| compound | case | theory | remark | result |
|---|---|---|---|---|
| bare (1̄11) surface of monoclinic ZrO₂ | Cl atom (bonded to Cl) of intact adsorbed Cl2, θ = 0.75 nm⁻² | r²SCAN ΔSCF on r²SCAN+rVV10 geometries | not checked against measurements; at best metastable, as a reacted form is lower; less sure, as electrons probably drifted into a level that the hole pulls down | chemical shift ΔEb of the chlorine 2p3/2 binding energy relative to chlorine bonded to chlorine in Cl₂ vapour -2.99 eV; final-state contribution to the Cl 2p3/2 core-level shift relative to Cl bonded to Cl in gas-phase Cl₂ -2.75 eV |
| bare C54-TiSi2(001) | Cl atom (in CH3Cl2Si; bonded to Si, and to Ti of the surface; one of 2 alike) of reacted SiMeCl3 (split into CH3Cl2Si (on Si and Ti) and Cl (on Ti)), coverage 0.64 per nm² | PBEsol ΔSCF on r²SCAN+rVV10 geometries | not checked against measurements; the thin slab distorts; the surface is metastable, as it has a lower form; other products may be lower | core-level Cl 2p3/2 binding-energy shift (relative to Cl bonded to Si in gaseous SiMeCl3, after adding the adsorbate-free surface's work function) -2.30 eV |
| adsorbate-free Ta (110) facet | Cl atom (bonded to 3 Ta of the surface; one of 2 alike) of reacted SiH2Cl2 (split into SiH (on Ta), H (on Ta) and 2 × Cl (on Ta)), θ = 0.81 nm⁻² | r²SCAN ΔSCF on r²SCAN+rVV10 geometries | not checked against measurements; other products may be lower | ΔBE(Cl 2p3/2) vs. Cl bonded to Si in SiH₂Cl₂(g) (adsorbate-free surface work function Φ added) -2.08 eV; Cl 2p3/2 BE shift, initial-state part (adsorbate-free surface WF added, reference: Cl bonded to Si in gas-phase SiH₂Cl₂) 1.22 eV; electronic relaxation part of the work-function-corrected chlorine 2p3/2 XPS shift vs. Cl attached to Si in SiH₂Cl₂ vapour (Φ of the adsorbate-free surface added) -3.30 eV |
| hydroxylated m-HfO₂(001) at a bridging OH coverage of 7.6 nm⁻² | Cl atom (in Cl2Hf; bonded to Hf, and to Hf of the surface; accepting an H bond from O) of the adsorbed product of the step O-H* + O-HfCl3* → (O)2HfCl2* + HCl (earlier: HfCl4 binds at O-H and loses Cl as HCl), θ = 0.95 nm⁻² | r²SCAN ΔSCF on r²SCAN+rVV10 geometries | not checked against measurements; the product may have lower forms | Cl 2p3/2 core-level shift (CLS) from the line of Cl bound to Hf in gas-phase HfCl₄ -2.05 eV; ΔBE_initial(Cl 2p3/2) vs. Cl bonded to Hf in HfCl₄(g) -0.86 eV; electronic relaxation part of the chlorine 2p3/2 XPS shift, referenced to Cl attached to Hf in HfCl₄ vapour -1.19 eV |
| clean GaN(101̄0) surface | Cl atom (bonded to Ga of the surface) of reacted Cl2 (split into Cl (on N) and Cl (on Ga)), θ = 1.01 nm⁻² | PBEsol ΔSCF on r²SCAN+rVV10 geometries | not checked against measurements; other products may be lower | chemical shift ΔEb of the chlorine 2p3/2 binding energy relative to chlorine bonded to chlorine in Cl₂ vapour -4.45 eV |
| adsorbate-free Ti (0001) facet | Cl atom (bonded to 3 Ti of the surface) of reacted SiMe3Cl (split into C3H7Si (on Ti), 2 × H (on Ti) and Cl (on Ti)), θ = 0.84 nm⁻² | r²SCAN ΔSCF on r²SCAN+rVV10 geometries | not checked against measurements; other products may be lower | core-level Cl 2p3/2 binding-energy shift (relative to Cl bonded to Si in gaseous SiMe3Cl, after adding the adsorbate-free surface's work function) -1.16 eV; initial-state part of the Cl 2p3/2 shift (relative to Cl bonded to Si in gaseous SiMe3Cl, after adding the adsorbate-free surface's work function) 1.94 eV; final-state (screening) part of the Cl 2p3/2 shift (relative to Cl bonded to Si in gaseous SiMe3Cl, after adding the adsorbate-free surface's work function) -3.10 eV |
| (101) facet of SiO₂ in the α-cristobalite phase capped with 4.9 NH₂ per nm² | Cl atom (in Cl5Si2; bonded to Si; one of 5 alike) of the adsorbed product of the step N-H* + Si2Cl6 → N-Si(SiCl3)Cl2* + HCl (SiCl3 = trichlorosilyl), θ = 0.61 nm⁻² | PBEsol ΔSCF on r²SCAN+rVV10 geometries | not checked against measurements; one of several forms of this termination; the surface is metastable, as it has a lower form; the product may have lower forms | Cl 2p3/2 core-level shift (CLS) from the line of Cl bound to Si in gas-phase Si₂Cl₆ -1.59 eV |
| hydroxylated anatase TiO2(001), with 4.7 terminal OH per nm² | Cl atom (bonded to Hf, and to Ti of the surface; one of 3 alike) of intact adsorbed HfCl4, coverage 0.78 per nm² | HSE06 ΔSCF on r²SCAN+rVV10 geometries | not checked against measurements; the real surface's full reconstruction is left out | Cl 2p3/2 core-level shift (CLS) from the line of Cl bound to Hf in gas-phase HfCl₄ -1.80 eV |
| (111) facet of In₂O₃ in the bixbyite structure, hydroxylated to 3.4 bridging OH per nm² | Cl atom (bonded to 2 In of the surface) of reacted SiMe3Cl (split into C3H9Si (on O) and Cl (on In)), θ = 0.56 nm⁻² | r²SCAN ΔSCF on r²SCAN+rVV10 geometries | not checked against measurements; other products may be lower | Cl 2p3/2 binding energy shift relative to Cl bonded to Si in gas-phase trimethylchlorosilane -2.96 eV; initial-state part of the Cl 2p3/2 shift (relative to Cl bonded to Si in gaseous SiMe3Cl) -1.09 eV; final-state (screening) part of the Cl 2p3/2 shift (relative to Cl bonded to Si in gaseous SiMe3Cl) -1.87 eV |
| pristine am-Al₂O₃ surface | Cl atom (in BCl2; bonded to B) of reacted BCl3 (split into BCl2 (on Al and O) and Cl (on Al)), θ = 0.90 nm⁻² | HSE06 ΔSCF on r²SCAN+rVV10 geometries | not checked against measurements; one small patch, and a learned potential made the glass; other products may be lower | Cl 2p3/2 core-level shift (CLS) from the line of Cl bound to B in gas-phase BCl₃ -1.70 eV |
| pristine (101̄0)-oriented slab of wurtzite-phase ZnO | Cl atom (in Cl2Ti; bonded to Ti, and to 2 Zn of the surface) of the adsorbed product of the step TiCl3* → TiCl2* + Cl* (earlier: TiCl4 dissociates at its bond to Cl), θ = 0.75 nm⁻² | r²SCAN ΔSCF on r²SCAN+rVV10 geometries | not checked against measurements; the product may have lower forms | Cl 2p3/2 core-level shift (CLS) from the line of Cl bound to Ti in gas-phase TiCl₄ -1.39 eV; ΔBE_initial(Cl 2p3/2) vs. Cl bonded to Ti in TiCl₄(g) -0.22 eV; electronic relaxation part of the chlorine 2p3/2 XPS shift, referenced to Cl attached to Ti in TiCl₄ vapour -1.17 eV |
| CoSi₂(111) without adsorbates, its outer trilayer consisting of one Co plane between two Si planes | Cl atom (bonded to Si of the surface) of reacted MoOCl4 (split into Cl2MoO (on Co and Si), Cl (on Si) and Cl (on Co and Si)), θ = 0.91 nm⁻² | RPBE ΔSCF on r²SCAN+rVV10 geometries | not checked against measurements; other products may be lower | ΔBE(Cl 2p3/2) vs. Cl bonded to Mo in MoOCl₄(g) (adsorbate-free surface work function Φ added) -2.25 eV |
| adsorbate-free 4H-SiC(112̄0) surface | Cl atom (bonded to Hf, and to Si of the surface; one of 2 alike) of intact adsorbed HfCl4, θ = 0.93 nm⁻² | r²SCAN ΔSCF on r²SCAN+rVV10 geometries | not checked against measurements | Cl 2p3/2 core-level shift (CLS) from the line of Cl bound to Hf in gas-phase HfCl₄ -0.84 eV; ΔBE_initial(Cl 2p3/2) vs. Cl bonded to Hf in HfCl₄(g) 0.91 eV; electronic relaxation part of the chlorine 2p3/2 XPS shift, referenced to Cl attached to Hf in HfCl₄ vapour -1.75 eV |
| zinc-blende ZnS(110), with one H2S for each top Zn, a third of them split into SH and H | Cl atom (in Cl4Hf; bonded to Hf, and to Zn of the surface) of reacted HfCl4 (turned into Cl4H2HfS (with H2S from the slab, on S and Zn)), coverage 0.82 per nm² | PBEsol ΔSCF on r²SCAN+rVV10 geometries | not checked against measurements; the surface is metastable, as it has a lower form; other products may be lower | Cl 2p3/2 core-level shift (CLS) from the line of Cl bound to Hf in gas-phase HfCl₄ -2.56 eV |
| adsorbate-free Rh (111) facet | Cl atom (bonded to 3 Rh of the surface) of the adsorbed product of the step WCl5 → WCl4* + Cl*, θ = 1.01 nm⁻² | r²SCAN ΔSCF on r²SCAN+rVV10 geometries | not checked against measurements; the product may have lower forms | ΔBE(Cl 2p3/2) vs. Cl bonded to H in HCl(g) (adsorbate-free surface work function Φ added) -3.72 eV; Cl 2p3/2 BE shift, initial-state part (adsorbate-free surface WF added, reference: Cl bonded to H in gas-phase HCl) 0.96 eV; electronic relaxation part of the work-function-corrected chlorine 2p3/2 XPS shift vs. Cl attached to H in HCl vapour (Φ of the adsorbate-free surface added) -4.68 eV |
| adsorbate-free Co (0001) facet | Cl atom (bonded to 3 Co of the surface; one of 2 alike) of the adsorbed product of the step SiH2Cl* → SiH2* + Cl* (earlier: SiH2Cl2 dissociates at its bond to Cl), θ = 1.19 nm⁻² | r²SCAN ΔSCF on r²SCAN+rVV10 geometries | not checked against measurements; the product may have lower forms | ΔBE(Cl 2p3/2) vs. Cl bonded to Si in SiH₂Cl₂(g) (adsorbate-free surface work function Φ added) -2.80 eV; Cl 2p3/2 BE shift, initial-state part (adsorbate-free surface WF added, reference: Cl bonded to Si in gas-phase SiH₂Cl₂) 0.58 eV; electronic relaxation part of the work-function-corrected chlorine 2p3/2 XPS shift vs. Cl attached to Si in SiH₂Cl₂ vapour (Φ of the adsorbate-free surface added) -3.38 eV |
| adsorbate-free Ir (111) facet | Cl atom (bonded to W, and to Ir of the surface; Cl-W 2.55 Å, Cl-surface Ir 2.40 Å; one of 2 alike) of intact adsorbed WCl5, θ = 0.98 nm⁻² | r²SCAN ΔSCF on r²SCAN+rVV10 geometries | not checked against measurements | ΔBE(Cl 2p3/2) vs. Cl bonded to H in HCl(g) (adsorbate-free surface work function Φ added) -3.74 eV; Cl 2p3/2 BE shift, initial-state part (adsorbate-free surface WF added, reference: Cl bonded to H in gas-phase HCl) 0.65 eV; electronic relaxation part of the work-function-corrected chlorine 2p3/2 XPS shift vs. Cl attached to H in HCl vapour (Φ of the adsorbate-free surface added) -4.39 eV |
| bare Cu(111) | Cl atom (bonded to Ta, and to Cu of the surface; one of 4 alike) of intact adsorbed TaCl5, coverage 1.14 per nm² | PBEsol ΔSCF on r²SCAN+rVV10 geometries | not checked against measurements | ΔEB(Cl 2p3/2) + Φ(adsorbate-free surface), relative to the average over 5 Cl bonded to Ta in gaseous TaCl₅ -2.28 eV |
| bare (101̄0) face of beta-Si₃N₄ | Cl atom (bonded to Si of the surface; one of 2 alike) of reacted ZrCl4 (split into Cl2Zr (on N and Si) and 2 × Cl (on Si)), θ = 0.76 nm⁻² | r²SCAN ΔSCF on r²SCAN+rVV10 geometries | not checked against measurements; other products may be lower | Cl 2p3/2 core-level shift (CLS) from the line of Cl bound to Zr in gas-phase ZrCl₄ -0.70 eV; ΔBE_initial(Cl 2p3/2) vs. Cl bonded to Zr in ZrCl₄(g) 0.01 eV; electronic relaxation part of the chlorine 2p3/2 XPS shift, referenced to Cl attached to Zr in ZrCl₄ vapour -0.71 eV |
| adsorbate-free Mo (110) facet | Cl atom (bonded to W, and to 3 Mo of the surface; one of 2 alike) of intact adsorbed WCl5, θ = 0.89 nm⁻² | RPBE ΔSCF on r²SCAN+rVV10 geometries | not checked against measurements; at best metastable, as a reacted form is lower | ΔBE(Cl 2p3/2) vs. Cl bonded to H in HCl(g) (adsorbate-free surface work function Φ added) -3.41 eV |
| Si(100)-(2×1), with one Br on each dimer atom | Cl atom (in Cl2MoO2; bonded to Mo; one of 2 alike) of reacted MoO2Cl2 (turned into BrCl2MoO2 (with Br from the slab, on Si)), coverage 0.85 per nm² | r²SCAN ΔSCF on r²SCAN+rVV10 geometries | not checked against measurements; other products may be lower; less sure, as electrons probably drifted into a level that the hole pulls down | Cl 2p3/2 core-level shift (CLS) from the line of Cl bound to Mo in gas-phase MoO₂Cl₂ -3.08 eV; electronic relaxation part of the chlorine 2p3/2 XPS shift, referenced to Cl attached to Mo in MoO₂Cl₂ vapour -2.34 eV |
| adsorbate-free Pt (111) facet | Cl atom (bonded to Si, and to Pt of the surface) of intact adsorbed SiMe3Cl, θ = 0.94 nm⁻² | r²SCAN ΔSCF on r²SCAN+rVV10 geometries | not checked against measurements; at best metastable, as a reacted form is lower | core-level Cl 2p3/2 binding-energy shift (relative to Cl bonded to Si in gaseous SiMe3Cl, after adding the adsorbate-free surface's work function) -0.64 eV; initial-state part of the Cl 2p3/2 shift (relative to Cl bonded to Si in gaseous SiMe3Cl, after adding the adsorbate-free surface's work function) 1.96 eV; final-state (screening) part of the Cl 2p3/2 shift (relative to Cl bonded to Si in gaseous SiMe3Cl, after adding the adsorbate-free surface's work function) -2.60 eV |
| TiN(111) slab capped by a complete layer of NH in place of the next N plane | Cl atom (in Cl2Ti; bonded to Ti; accepting an H bond from N; one of 2 alike) of the adsorbed product of the step N-TiCl3* + H → N-TiCl2* + HCl (earlier: TiCl4 binds at N-H and loses Cl as HCl), θ = 1.08 nm⁻² | PBEsol ΔSCF on r²SCAN+rVV10 geometries | not checked against measurements; an idealized termination; the product may have lower forms | ΔBE(Cl 2p3/2) vs. Cl bonded to Ti in TiCl₄(g) (adsorbate-free surface work function Φ added) -5.13 eV |
| bare InAs(110) | Cl atom (bonded to In of the surface) of the adsorbed product of the step TiCl4 → TiCl3* + Cl*, coverage 0.64 per nm² | PBEsol ΔSCF on r²SCAN+rVV10 geometries | not checked against measurements; the product may have lower forms | Cl 2p3/2 core-level shift (CLS) from the line of Cl bound to Ti in gas-phase TiCl₄ -3.63 eV |
| bare β-Ga2O3(010) | Cl atom (bonded to 2 Ga of the surface) of reacted SiHCl3 (split into Cl2HSi (on Ga and O) and Cl (on Ga)), coverage 0.73 per nm² | HSE06 ΔSCF on r²SCAN+rVV10 geometries | not checked against measurements; the surface is metastable, as it has a lower form; other products may be lower | Cl 2p3/2 core-level shift (CLS) from the line of Cl bound to Si in gas-phase SiHCl₃ -1.10 eV |
| clean Cu₂O(111) surface | Cl atom (in Cl2HSi; bonded to Si) of reacted SiHCl3 (split into Cl2HSi (on Cu and O) and Cl (on Cu)), θ = 0.81 nm⁻² | HSE06 ΔSCF on r²SCAN+rVV10 geometries | not checked against measurements; another termination may be more stable; the surface is metastable, as it has a lower form; includes a rearrangement of the slab; other products may be lower; less sure, as electrons probably drifted into a level that the hole pulls down | Cl 2p3/2 core-level shift (CLS) from the line of Cl bound to Si in gas-phase SiHCl₃ -0.92 eV |
| adsorbate-free Ni (111) facet | Cl atom (in Cl4Mo; bonded to Mo, and to 2 Ni of the surface; one of 2 alike) of the adsorbed product of the step MoCl5 → MoCl4* + Cl*, θ = 1.20 nm⁻² | RPBE ΔSCF on r²SCAN+rVV10 geometries | not checked against measurements; the product may have lower forms | ΔBE(Cl 2p3/2) vs. Cl bonded to H in HCl(g) (adsorbate-free surface work function Φ added) -3.93 eV |
| amorphous InGaZnO₄ with a surface OH density of 6.9 nm⁻² | Cl atom (in AlCl; bonded to Al; accepting an H bond from O) of the adsorbed product of the step O-H* + O-AlCl2* → (O)2AlCl* + HCl (earlier: AlCl3 monomer binds at O-H and loses Cl as HCl), θ = 0.86 nm⁻² | r²SCAN ΔSCF on r²SCAN+rVV10 geometries | not checked against measurements; one small patch, and a learned potential made the glass; the surface is metastable, as it has a lower form; the product may have lower forms | Cl 2p3/2 core-level shift (CLS) from the line of Cl bound to Al in gas-phase AlCl₃ -3.05 eV; ΔBE_initial(Cl 2p3/2) vs. Cl bonded to Al in AlCl₃(g) -1.88 eV; electronic relaxation part of the chlorine 2p3/2 XPS shift, referenced to Cl attached to Al in AlCl₃ vapour -1.17 eV |
| clean RuAl(110) surface | Cl atom (in Cl3Nb; bonded to Nb, and to Ru of the surface) of reacted NbCl5 (split into Cl3Nb (on Al and Ru) and 2 × Cl (on Al and Ru)), θ = 1.00 nm⁻² | r²SCAN ΔSCF on r²SCAN+rVV10 geometries | not checked against measurements; other products may be lower | ΔEB(Cl 2p3/2) + Φ(adsorbate-free surface), relative to the average over 5 Cl bonded to Nb in gaseous NbCl₅ -2.35 eV; initial-state part of the Cl 2p3/2 shift (relative to Cl bonded to Nb in gaseous NbCl5, a mean over 5 such atoms, after adding the adsorbate-free surface's work function) -0.02 eV; final-state (screening) part of the Cl 2p3/2 shift (relative to Cl bonded to Nb in gaseous NbCl5, a mean over 5 such atoms, after adding the adsorbate-free surface's work function) -2.33 eV |